Calculated properties

DFT-PBEsol predicts that MoMn2Co (space group Fm-3m) (remark: doubtful) has a N(E) within ~0.4 eV of EF of 0.671 states/eV per atom, a spin polarization ratio near the Fermi energy of 8.44 % and a largest on-site spin moment of 2.038 μB.
OFR2 predicts that neutral antisite Ti on the Ta sublattice (Ti_Ta) (site 2 of 4) in Ta5Ti3C8 (space group C222) (calculated in a cell of 32 atoms) has a N(E) within ~0.4 eV of EF of 0.298 states/eV per atom.
vdW-DF3-opt2 gives N substituting for C (next to 5 Nb and 1 Ti) in TiNb2WC2 (space group Pm) (1 in 8) a N(E) within ~0.4 eV of EF of 0.492 states/eV per atom.
HSE12s gives a substitutional Ag impurity at the W site (Ag_W) in beta-WP2 (x_Ag = 25%) (remark: doubtful: the average over energy may be far from the value at the Fermi level itself, and can even change the other way) a N(E) within ~0.4 eV of EF of 0.204 states/eV per atom.
HISS predicts that Fe7GaAl4 (space group P-3m1) has a N(E) within ~0.4 eV of EF of 0.244 states/eV per atom, a spin polarization ratio near the Fermi energy of -29.23 % and a largest on-site spin moment of 2.916 μB.
DFT-PBEsol predicts that CaPd2SiP (space group I4mm) has a N(E) within ~0.4 eV of EF of 0.441 states/eV per atom.
DFT-HSE06 gives Ta2RhC (space group R-3m) a N(E) within ~0.4 eV of EF of 0.380 states/eV per atom.
DFT-r2SCAN gives cubic Ti2C a N(E) within ~0.4 eV of EF of 0.494 states/eV per atom.
DFT-HSE06 gives Sn3Te4 (space group R-3m) a N(E) within ~0.4 eV of EF of 0.422 states/eV per atom.
SG4 gives Y4IrTe3 (space group Cmmm) a N(E) within ~0.4 eV of EF of 0.621 states/eV per atom.
DFT-HSE06 predicts that Ta2TiSi3C6 (space group P3m1) has a N(E) within ~0.4 eV of EF of 0.255 states/eV per atom.
DFT-PBEsol gives HfSbTe (space group C2/m) a N(E) within ~0.4 eV of EF of 0.200 states/eV per atom.
SOGGA predicts that neutral interstitial He (He_i) in Th3P4-type La3Te4 (calculated in a cell of 28 atoms) has a N(E) within ~0.4 eV of EF of 0.742 states/eV per atom.
DFT-HSE06 predicts that a neutral Ti vacancy (15-fold site) in Ti10CuSb5 (space group C2) (32-atom cell) has a N(E) within ~0.4 eV of EF of 0.600 states/eV per atom.
DFT-PBEsol predicts that a neutral La monovacancy (V_La) (10-fold site) in La2Sn5 (space group P2/m) (calculated in a cell of 28 atoms) has a N(E) within ~0.4 eV of EF of 0.569 states/eV per atom.
DFT-PBEsol predicts that a substitutional K impurity at the Zr site (K_Zr) (site 1 of 4) in Zr5Te6 (space group P-3m1) (1 in every 15 substituted) has a N(E) within ~0.4 eV of EF of 0.687 states/eV per atom.
DFT (LDA) gives a substitutional F impurity at the O site (F_O) (next to 3 Ir) in MoIr3O8 (space group R-3) (1 in every 16 substituted) a N(E) within ~0.4 eV of EF of 0.385 states/eV per atom.
rSCAN gives LaRuCoB2 (space group I-4m2) a N(E) within ~0.4 eV of EF of 0.420 states/eV per atom.
DFT-r2SCAN predicts that a substitutional Zn impurity at the Nb site (Zn_Nb) (site 3 of 3) in Nb5Si3 (space group Fmmm) (1 in every 20 substituted) has a N(E) within ~0.4 eV of EF of 0.368 states/eV per atom.
HSE12 gives neutral antisite Si on the Sn sublattice (Si_Sn) in Zr5Sn3Si (space group P63/mcm) (calculated in a cell of 36 atoms) a N(E) within ~0.4 eV of EF of 0.411 states/eV per atom.
DFT-HSE06 gives a neutral Os monovacancy (V_Os) in CsCl-type OsSi (calculated in a cell of 32 atoms) a N(E) within ~0.4 eV of EF of 0.157 states/eV per atom.
MS-B86bl predicts that a neutral N monovacancy (V_N) (next to 3 Hf and 3 Y) in Y2HfN3 (space group P-3m1) (calculated in a cell of 24 atoms) has a N(E) within ~0.4 eV of EF of 0.224 states/eV per atom.
r2SCAN+D3(BJ) predicts that a neutral Nb monovacancy (V_Nb) (site 2 of 3) in Nb5C2 (space group P-1) (calculated in a cell of 28 atoms) has a N(E) within ~0.4 eV of EF of 0.620 states/eV per atom.
DFT-r2SCAN predicts that a substitutional Zn impurity at the Co site (Zn_Co) in full-Heusler FeCo2Ga (x_Zn = 6.25%) has a N(E) within ~0.4 eV of EF of 0.331 states/eV per atom, a spin polarization ratio near the Fermi energy of -0.56 %, a net μ_spin per cell of 42.31 μB and a largest on-site spin moment of 2.950 μB.